Simulation summary

OsSbP (P21/c) was studied in r2SCAN+rVV10, where its formation energy equals -0.3 eV per atom.

BiTh3Se4Br (Pm) was studied in HSEsol, where its formation energy equals -1.7 eV per atom.

Ba2ScHO3 (I4mm) was studied in DFT (r2SCAN), where its formation energy equals -2.8 eV per atom.

Within DFT-PBE, Ta2CoB2 (Immm) is found to have a formation energy of -0.7 eV per atom.

Ni3Pd3BAs2 (P-62m) was studied in DFT (r2SCAN), where its formation energy equals -0.3 eV per atom.

Within r2SCAN+D4, N2H8S2O5 (P1) (no spin) is found to have a formation energy of -0.8 eV per atom. Experiment gives N2H8S2O5 (phase not stated) a formation enthalpy of -299.5 kcal/mol (298 K).

Within DFT (r2SCAN), Sr2RuH6 (Fm-3m) is found to have a formation energy of -0.7 eV per atom.

Within r2SCAN+rVV10, Sr2Hf2Te5Se (Pmc21) is found to have a formation energy of -1.4 eV per atom.

Within DFT (r2SCAN), NaBa4Sb3O12 (Im-3m) is found to have a formation energy of -2.4 eV per atom.

Ba2ScOsO6 (Cmcm) was studied in DFT (r2SCAN), where its formation energy equals -2.8 eV per atom.

Within DFT (r2SCAN), BaAuSb (P63/mmc) is found to have a formation energy of -1.1 eV per atom.

RhSiTe3 (R-3) was studied in r2SCAN+rVV10, where its formation energy equals -0.3 eV per atom.

Fe2AsF3 (P-1) was studied in r2SCAN+U, where its formation energy equals -1.6 eV per atom.

GdRuBe4 (P-6m2) was studied in DFT (r2SCAN), where its formation energy equals -0.1 eV per atom.

Within DFT (r2SCAN), La3PbC (Pm-3m) is found to have a formation energy of -0.6 eV per atom.

Within DFT (r2SCAN), K2NaAlH5 (C2) is found to have a formation energy of -0.3 eV per atom.

Within DFT (r2SCAN), SrO2 (I4/mmm) is found to have a formation energy of -2.1 eV per atom. When it is measured, the formation enthalpy is -633.5 kJ/mol (tetragonal, 298 K).

Within HSEsol, Tl3TaSe4 (P-43m) is found to have a formation energy of -0.6 eV per atom.

Li3Fe3GeAs2 (P-62m) was studied in DFT (r2SCAN), where its formation energy equals -0.3 eV per atom.

Mn4CrS5 (I-4) was studied in r2SCAN+rVV10, where its formation energy equals -1.0 eV per atom.

Within DFT (r2SCAN), K3SbTe4 (I-43m) is found to have a formation energy of -0.8 eV per atom.

K2MnPdI6 (P21/c) was studied in r2SCAN+rVV10, where its formation energy equals -0.9 eV per atom.

Within DFT (r2SCAN), LaReRh2Si2 (Cmmm) is found to have a formation energy of -0.8 eV per atom.

orthorhombic TmAlO3 was studied in DFT-PBE, where its formation energy equals -3.3 eV per atom.

Within DFT (r2SCAN), CoFeVO4 (Imma) is found to have a formation energy of -1.9 eV per atom.

V2CrIr4Zn (P4/mmm) was studied in DFT (r2SCAN), where its formation energy equals -0.4 eV per atom.

Within r2SCAN+rVV10, Zn3MoN4 (Pmn21) is found to have a formation energy of -0.4 eV per atom.

MnSnN2 (I-42d) was studied in DFT (r2SCAN), where its formation energy equals -0.2 eV per atom.

Within DFT (r2SCAN), Ca3Ir3Ge5 (R3m) is found to have a formation energy of -0.6 eV per atom.

Within r2SCAN+U, CsLi2FeF6 (Immm) is found to have a formation energy of -2.9 eV per atom.

Within r2SCAN+rVV10, Lu3O3N (Cmcm) is found to have a formation energy of -3.3 eV per atom.

Within DFT (r2SCAN), RbNaRuO3 (Cmcm) is found to have a formation energy of -1.4 eV per atom.